- ZrFe₄Si₂ (space group P4₂/mnm), (001) slab, 3.7-Å-thick slab: r²SCAN magnetization M 1.71 μ_B/atom
- Hf6VAs2 (space group P-62m): PBEsol N(E) within ~0.2 eV of EF 0.672 states/eV per atom, Hill-averaged shear modulus GH 62.78 GPa, E_VRH 163.2 GPa, stiffness matrix element C11 214.3 GPa, stiffness matrix element C12 118.7 GPa, stiffness matrix element C13 98.84 GPa
- AgCoCl3 (space group Cmc21): PET-OMat-S+D3(BJ) (machine-learned potential) (remark: not the ground state) mean atomic volume 23.4 Å³ per atom
- Sr₈BiSb₅ (space group I-4), neutral Bi on the Sb site (site 1 of 2), 28-atom host supercell: HSE06 N(E) within ~0.4 eV of EF 0.637 states/eV per atom
- Rh₅NiIn₆ (space group P2/m), (001) slab, 6.8-Å-thick slab: vdW-DF3-opt1 N(E) within ~0.2 eV of EF 0.439 states/eV per atom
- Hf₃TiO₈ (space group P-43m), neutral interstitial O, 24-atom simulation cell, with respect to the elemental phases: LAK (remark: doubtful: it includes the strain energy of another functional's geometry) energy of formation 2.60 eV
- Sr₂Ir₄InGe₃ (space group P-4m2), neutral Ir vacancy (site 2 of 3), 30-atom simulation cell, with respect to the elemental phases: r²SCAN energy of formation 1.39 eV
- Sc₃CP (space group Cmcm), (110) slab, 13.3-Å-thick slab: AM05 N(E) within ~0.2 eV of EF 0.911 states/eV per atom
- NbCuAl (space group I4mm), (110) slab, 4.1-Å-thick slab: r2SCAN+SOC E_surf 1.87 J/m²
- ZnGeO3 (space group Pnma), (001) surface, 10.0 Å film: r²SCAN E_surf 1.41 J/m²
- CdAs₂ (space group P2₁/c), (001) slab, 12.3-Å-thick slab: TASK electron affinity (EA) 4.57 eV
- In₄Al₃P₆As (space group R3m), neutral P on the In site (site 2 of 4), 42-atom host supercell: PBEsol+D3(BJ) theoretical widest gap in the density of states around EF 0.264 eV, theoretical HOMO-LUMO energy gap ΔEHL 0.264 eV
- In₅AlAs₃Sb₃ (space group Amm2): SevenNet-l3i5 (machine-learned potential) (remark: without LO-TO splitting) top zone-centre optical mode 184 cm-1
- Cd₅Zn₃SSe₇ (space group R3m), neutral Zn vacancy (site 3 of 3), 48-atom host supercell: HSE06 theoretical HOMO-LUMO energy gap ΔEHL 0.000 eV
- MgCu₄P₂ (space group P4₂/mnm), (001) slab, 3.7-Å-thick slab: HSEsol (remark: doubtful) theoretical smallest valence-to-conduction band gap at the same k-point 0.531 eV
- Zr₄PtGa (space group P4/mcc): PBEsol mean atomic volume 19.8 Å³ per atom
- Ti₂VO₄ (space group Fdd2), (100) slab, 4.7-Å-thick slab: HSEsol magnetization M 0.14 μ_B/atom
- SrPt2CuGa (space group I-4m2), Pd substituting for Cu, 1 in 5: r2SCAN+D3(BJ)+SOC N(E) within ~0.4 eV of EF 0.426 states/eV per atom
- Ta5W4Pd (space group P4/mmm), (110) surface, 9.1 Å film: PBEsol work function 4.77 eV
- Ir₆Al₂B, (111)-oriented slab, thickness ≈ 9 Å, indices referred to the ordered cell, Ga substituted for the outermost Al: MS-PBEl work function 5.31 eV
- Hf₂Au₃Cu (space group P4mm), (110) slab, 9.8-Å-thick slab: PBEsol work function 4.50 eV
- Sr₂TeSe₅ (space group Cmm2): AM05 theoretical energy gap 0.94 eV
- FeAsO4 (space group C2), Sn substituting for Fe, 1 in 4: PBEsol lattice parameter along the a axis 7.443 Å, lattice parameter b 7.868 Å, unit cell dimension c 5.261 Å, mean distance between the dopant and its 4 nearest neighbours 1.965 Å, volumetric strain based on volume per atom -0.802 %
- Mg4SiGeO8 (space group Pmc21): PBEsol directionally averaged hole effective mass (harmonic mean) 2.135 m₀, E_mix (ref. Mg₂SiO₄ and Mg₂GeO₄, both Pnma) 3.127 meV atom⁻¹